Calculated properties

[revPBE] In3AsSb2 in P3m1, no. 156, neutral missing In atom (next to 3 As and 1 Sb), 24-atom supercell, elemental reference states (remark: doubtful: it includes the strain energy of another functional's geometry): E_form = 2.10 eV
[PBEsol] TiSnS4 in C2/m, no. 12: density of states N(E) averaged over approximately E_F ± 0.4 eV = 0.223 states/eV per atom
[PBE+D3(BJ)] TaSnSe4 in P-3m1, no. 164: cell length a = 3.585 Å, c lattice constant = 24.48 Å
[PBEsol] Si6Ge3CSn2 in P1, no. 1, neutral antisite C on the Si sublattice (site 5 of 6), 36-atom supercell, elemental reference states: E_form = 3.00 eV
[LDA] wurtzite InSb, (11-20)-oriented surface, d_slab = 4.7 Å: calculated minimum vertical band gap = 1.421 eV [experimental value: bulk InSb (sphalerite, F-43m): band gap 0.17 eV (300 K, direct)]
[RPBE] reidite (ZrSiO4) in I41/a, no. 88, (001)-oriented surface, d_slab = 5.3 Å (remark: doubtful: it includes the strain energy of another functional's geometry): E_surf = 0.74 J/m²
[PBEsol] hcp Y in P63/mmc, no. 194: density of states N(E) averaged over approximately E_F ± 0.2 eV = 1.943 states/eV per atom
[PBE+D3(BJ)] Hf3VSe8 in C2/m, no. 12, 2D sheet, 2 ML (remark: doubtful): mean distance to the closest neighbouring atom = 2.587 Å, vertical height h between the lowest and highest atoms = 9.352 Å, mean interlayer distance = 6.050 Å
[r²SCAN] PdNiGeSi in P21/m, no. 11, (010)-oriented surface, d_slab = 6.9 Å: WF = 4.67 eV
[r²SCAN+rVV10] ordered PbSi1.5Ge2.5 in C2, no. 5: calculated bandgap energy = 0.23 eV
[rSCAN] C49 ZrSi2, neutral missing Si atom (next to 4 Si and 4 Zr), supercell size: 30 atoms: density of states N(E) averaged over approximately E_F ± 0.4 eV = 0.236 states/eV per atom
[PBEsol] cristobalite-like BPO4, Sn incorporated on the B sublattice, 1 out of 8: total spin moment m_s of the cell = 1 μB, largest on-site spin moment = 0.334 μB